First-principles data

- interface of Si with Ge₀.₂₅Si₀.₇₅ on Si(001): HSE06 + spin-orbit coupling conduction-band edge of Ge0.25Si0.75 above that of Si 0.077 eV, valence-band edge of Si above that of Ge0.25Si0.75 -0.264 eV, computed E_g(Si) 1.123 eV, computed E_g(Ge0.25Si0.75) 0.935 eV [experiment: the interface of Si with Si0.75Ge0.25: conduction band offset = 20 meV, or 0.02 eV (Si0.75Ge0.25's edge is the higher, film, SiGe compressively strained on unstrained Si, type II, heavily doped, uncertainty at least 60 meV, X-ray photoelectron spectroscopy), valence band offset = 180 meV, or 0.18 eV (Si0.75Ge0.25's edge is the higher, film, strained, on unstrained Si (y = 0), error 60 meV, in situ x-ray photoemission)]